Calculated properties

Within PET-OMat-S (machine-learned potential), Cu4NH in P-43m (+2.4% biaxial strain in the (001) plane, other dimensions held) is found to have a frequency of the lowest Γ-point optical mode (negative values denote imaginary frequencies) of 56.98 cm⁻¹.